DFT results

Q: What does HSE06 on r2SCAN geometries give for an In atom (bonded to 5 O; 2.18 Å from the defect) at an O vacancy (charge +2; the missing O was bonded to 2 In and 2 Zn; nearest metals In at 2.2 Å, In at 2.4 Å, Zn at 2.7 Å, Zn at 2.9 Å and Zn at 3.1 Å) in a-InGaZnO4 (cooling rate 270 K/ps) (remark: such values missed their lab check, which had only other elements; a learned potential made the glass)?
A: The ¹¹⁵In C_Q is 170 MHz.